Simulation summary

Calculations on LiGdRhSb (space group F-43m, No. 216) with r²SCAN with spin–orbit coupling yield a magnetocrystalline anisotropy constant of -0.56 MJ/m³ and an anisotropy energy E_ani of -0.26 meV per magnetic atom.

Calculations on SrAgAs (space group P6_3/mmc, No. 194) with GW (G0W0@HSE06) yield a calculated minimum direct band gap of 0.47 eV, a calculated fundamental gap including spin–orbit effects of 0.42 eV and a calculated minimum vertical band gap in the presence of SOC of 0.42 eV.

With r²SCAN with spin–orbit coupling, we obtain for MnNi3Cu4 (space group C2/m, No. 12) a magnetocrystalline anisotropy constant of 0.058 MJ/m³ and an anisotropy energy E_ani of 0.033 meV per magnetic atom.

With DFT (r2SCAN), we obtain for Lu2Mo4O15 (space group P21/c) an electron polaron effective mass of 13 m_0.

With DFT (r2SCAN), we obtain for CaRuPtGe2 (space group I-4m2, No. 119) a size of the Ru NMR quadrupolar coupling CQ of 29.0 MHz, a highest nuclear quadrupole resonance frequency of ruthenium of 8.69 MHz, a platinum electric field gradient (Vzz) of 10.6 ×10²¹ V/m² and a quadrupole asymmetry parameter for platinum of 0.00.

With DFT (r2SCAN), we obtain for Ca2IrGe2 (space group P4/mbm, No. 127) an iridium electric field gradient (Vzz) of 30.5 ×10²¹ V/m² and a quadrupole asymmetry parameter for iridium of 0.00.

Calculations on Rb3Ag2CuCl8 (space group C2/m, No. 12) with r²SCAN+rVV10 yield a magnetic moment of 0.00 μB per atom.

With r²SCAN+rVV10 with HSE06 band edges, we obtain for monolayer BiOBr on TiN(100) (remark: this method failed a lab check: a barrier's change between two contacts, against spectra) a Schottky barrier to the conduction band of -0.833 eV.

With r²SCAN+rVV10, we obtain for Sb(0001) on BN(110) (zinc blende structure) (remark: this method failed its lab check) an angle of contact of 81 °.

With r²SCAN with spin–orbit coupling, we obtain for MnAu5Zn4 (space group P4/mmm, No. 123) a manganese orbital moment m_orb for S ∥ c of 0.002 μ_B and an orbital magnetic moment of manganese with spins along the a axis of -0.007 μ_B.

Calculations on Pd3Pt7 (space group C2/m, No. 12) with DFT (r2SCAN) yield a universal elastic anisotropy (AU) of 0.37.

Calculations on magnesium on the gallium site (Mg_Ga) in wolframite-type GaTaO4 (Δμ at the growth limit of lowest defect ΔHf) with r²SCAN with HSE06 band edges yield a formation energy ΔEf with the Fermi level at the center of the bandgap of 0.24 eV.